First-principles data

Q: What does transition-state theory on r2SCAN+rVV10 give for one Ne atom in densified amorphous SiO2 network (diffusion bottleneck of a single cell, in an Si8O8 ring, centered 1.85 Å from the closest atom of the guest-free glass, closest contact d(Ne–O) = 2.28 Å) (remark: not checked against measurements; the glass is a bond-switching model; uncertain by an order of magnitude or more; a real film may be far more permeable)?
A: The log10 of the permeability in mol/(m s Pa) (that cell's, dilute gas, 25 °C) is -28.3, the log10 of the permeability in mol/(m s Pa) (that cell's, dilute gas, 200 °C) is -23.0, the log10 of the permeability in mol/(m s Pa) (that cell's, dilute gas, 400 °C) is -20.3 and the log10 of the permeability in mol/(m s Pa) (that cell's, dilute gas, 900 °C) is -17.5.

Q: What does transition-state theory on r2SCAN+rVV10 give for one Kr atom in Si27C18O45H54 model of porous organosilicate glass (SiCOH) with two methyls for every three silicon atoms (at the bottleneck of one simulation cell, centered 2.69 Å from the nearest atom of the unperturbed glass, shortest guest–host contact Kr···H 2.78 Å) (remark: not checked against measurements; the glass is a bond-switching model; uncertain by an order of magnitude or more; a real film may be far more permeable)?
A: The log10 of the permeability in mol/(m s Pa) (that cell's, dilute gas, 25 °C) is -11.3, the log10 of the permeability in mol/(m s Pa) (that cell's, dilute gas, 200 °C) is -12.1 and the log10 of the permeability in mol/(m s Pa) (that cell's, dilute gas, 400 °C) is -12.4.